DFT results

| Formula | Space group | Case | Theory | Remark | Maximum zone-center phonon frequency (no LO-TO splitting) [1/cm] |
|---|---|---|---|---|---|
| AlCuIn4S8 | P-42m, No. 111 | - | PET-OMat-S (machine-learned potential) | without LO-TO splitting | 427 |
| CdGeLi2S2Se2 | P1, No. 1 | - | MACE-MPA-0 (machine-learned potential) | without LO-TO splitting | 350 |
| I6Na2Pt | R-3, No. 148 | +3% uniaxial strain along [11-20] | rVV10 | without LO-TO splitting | 163 |
| Al3Mn | Pm-3m, No. 221 | at 12 GPa | r²SCAN | without LO-TO splitting | 440 |
| Ca5Se4Te | I4/m, No. 87 | -3% biaxial strain in the (001) plane | r2SCAN+D3(BJ)-ATM | without LO-TO splitting | 249 |
| Fe5Ga | C2/m, No. 12 | +0.8% uniaxial strain along [010] | PET-OMat-S (machine-learned potential) | without LO-TO splitting | 309 |
| BaGeSr | F-43m, No. 216 | on the lattice of BaSrSi | GGA-PBEsol | without LO-TO splitting | 117 |
| FOP | P2_1, No. 4 | - | PET-OMat-S+D3(BJ) (machine-learned potential) | without LO-TO splitting | 912 |
| hcp Fe | - | - | GGA-PBEsol | without LO-TO splitting | 341 |
| LuScB2O6 | R-3 | +1% uniaxial strain along [0001], other dimensions held | r²SCAN | without LO-TO splitting | 1237 |
| Cu4Ni2Sb3Sn3 | R32, No. 155 | +3% biaxial strain in the (11-20) plane, other dimensions held | r²SCAN | without LO-TO splitting | 202 |
| HgPb3S3Se | R3m, No. 160 | - | r²SCAN | without LO-TO splitting | 228 |